First-principles data

When Rb2KAlH6 (Fm-3m) is calculated with r²SCAN, the d_NN(Al–H) is 1.77 Å, the d_NN(K–H) is 2.54 Å and the d_NN(Rb–H) is 3.07 Å.
We ran r²SCAN on Au3Cu8Hf (No. 160) and found that its Cu–Cu nearest-neighbor distance is 2.42 Å, its d_NN(Cu–Au) is 2.80 Å and its d_NN(Hf–Cu) is 2.84 Å.
We ran r²SCAN on ZnIr3Sr3 (No. 63) and found that its Ir–Ir nearest-neighbor distance is 2.49 Å, its d_NN(Ir–Zn) is 2.62 Å and its d_NN(Sr–Ir) is 3.03 Å.
When La5Pt2Ge5 (C2/m) is calculated with r²SCAN, the d_NN(Pt–Ge) is 2.58 Å, the Ge–Ge nearest-neighbor distance is 2.97 Å, the d_NN(La–Ge) is 3.06 Å and the d_NN(La–Pt) is 3.14 Å.
When Au4Pd2Pu (No. 139) is calculated with r²SCAN, the Pd–Pd nearest-neighbor distance is 2.70 Å, the Au–Au nearest-neighbor distance is 2.76 Å and the d_NN(Pu–Au) is 2.99 Å.
We ran r²SCAN on GaPtNi6 (No. 187) and found that its Ni–Ni nearest-neighbor distance is 2.48 Å, its d_NN(Ni–Ga) is 2.53 Å and its d_NN(Ni–Pt) is 2.53 Å.
When FeCoLaCaO6 (No. 7) is calculated with r²SCAN+U, the d_NN(Co–O) is 1.90 Å, the d_NN(Fe–O) is 1.97 Å, the d_NN(Ca–O) is 2.38 Å and the d_NN(La–O) is 2.42 Å.
We ran r²SCAN+rVV10 on NaH3SSe (No. 12) and found that its d_NN(H–S) is 1.38 Å, its d_NN(H–Se) is 1.47 Å and its d_NN(Na–S) is 2.79 Å.